Computed values

Task: estimate the r2SCANh result for bismuth titanate (Bi4Ti3O12) in I-43d, #220.
Answer: computed bandgap energy 5.0 eV
Measurements on Bi4Ti3O12 (phase not stated) find a band gap of 3.1 eV.

Q: What does DFT (r2SCAN) give for ZnCr4TeS7 in R3m, #160?
A: The maximum local magnetic moment is 2.65 μ_B, the magnetisation μ0M is 0.47 T, the absolute spin polarisation at the Fermi level is 68 % and the energy advantage of parallel spin alignment over the best alternative arrangement is 38 meV per magnetic atom.

Task: estimate the r2SCAN+U+rVV10 result for CoO in P4/nmm.
Answer: maximum local magnetic moment 2.50 μ_B, magnetisation μ0M 0.00 T and energy advantage of parallel spin alignment over the best alternative arrangement -73 meV per magnetic atom
Measurements on CoO (rock salt, Fm-3m) find an ordered moment of 3.8 μB (for Co).

Q: What does DFT (r2SCAN) give for MgHf2TiN4 in P4/mmm, #123?
A: The net magnetic moment μ is 0.0 Bohr magnetons per atom.

Task: estimate the hybrid DFT (HSE06) result for La2PtSe2 in Pnma, #62.
Answer: computed bandgap energy 0.8 eV

Q: What does DFT (r2SCAN) give for Ta5W17GeSb in I4/mmm, #139?
A: The crystal density is 17.34 g/cm³, the formation energy with respect to competing phases is 61 meV/atom, the E_coh is 7.62 eV atom⁻¹ and the electronic density of states at the Fermi level N(EF) is 0.36 per eV per atom.

Task: estimate the r2SCAN+U result for Co7IrAs16O48 in C2/m, #12 (remark: the magnetic order is undecided).
Answer: net magnetic moment μ 0.0 Bohr magnetons per atom

Q: What does DFT (r2SCAN) give for B2 TiOs in Pm-3m?
A: The net magnetic moment μ is 0.0 Bohr magnetons per atom.

Task: estimate the DFT (r2SCAN) result for neutral V_Hf in ScHf7Pt8Ge8 in F-43m, #216 (Hf-rich limit).
Answer: formation energy E_f 4.7 eV

Task: estimate the DFT (r2SCAN) result for Na12Nb4O15(O2) in P1.
Answer: computed smallest direct gap 3.71 eV and computed E_gap with SO coupling 3.71 eV

Task: estimate the hybrid DFT (HSE06) result for SrCaAgIO6 in P21, #4.
Answer: E_f -1.5 eV atom⁻¹

Task: estimate the r2SCAN+rVV10 result for KLaCo3Ge3 in P4/nmm.
Answer: elongation of the equilibrium morphology 1, degree of flatness of the equilibrium particle shape 7.86, largest {hkl} Wulff area fraction 81 %, area-weighted mean surface energy from the Wulff construction 0.34 J m⁻² and nanoparticle formation energy (size 5 nm) -0.215 eV atom⁻¹

Task: estimate the evGW0 result for NaAlTeS in C2/c, #15.
Answer: computed bandgap energy 4.0 eV

Task: estimate the DFT (r2SCAN) result for Pd7Al12 in Pm, #6.
Answer: computed bandgap energy 0.0 eV

Task: estimate the r2SCAN+rVV10 result for BaTeSe2 in P-421m.
Answer: crystal density 5.94 g/cm³, formation energy with respect to competing phases -35 meV/atom and E_coh 3.81 eV atom⁻¹

Q: What does DFT-LDA give for Li7Hf14N18 in C2/m, #12 (compare: mixture)?
A: The DFT-LDA bandgap Eg is 0.00 eV.